C10H12N2 (space group Cc, No. 9) by HSE -> computed band gap 3.84 eV
Hg7InS6Cl5 (space group P-1) by HSE -> computed band gap 2.50 eV [expt.: Hg7InS6Cl5 (triclinic): band gap 2.54 eV]
LiNa2CsF4 (space group Cmcm, No. 63) by HSE -> computed band gap 8.25 eV
Ta2Se3S6 (space group P-1, No. 2) by HSE -> computed band gap 1.22 eV
MgSrGe2 (space group Pnma, No. 62) by HSE -> computed band gap 0.00 eV
C6H16Cl2P2Sn (space group P-1) by HSE -> computed band gap 4.27 eV
GaZnON (space group Pmc21, No. 26) by HSE -> computed band gap 2.67 eV
6H-barium ruthenate (space group P63/mmc, No. 194) by HSE -> computed band gap 0.00 eV
PdRh5Hf6 (space group Immm, No. 71) by r²SCAN -> computed band gap 0.00 eV
TiRu4Sn3 (space group I4/mmm) by HSE -> computed band gap 0.00 eV
ZnRb3Br5 (space group Pnma, No. 62) by HSE -> computed band gap 4.97 eV
Zn2AgCl5 (space group Cmcm, No. 63) by HSE -> computed band gap 4.52 eV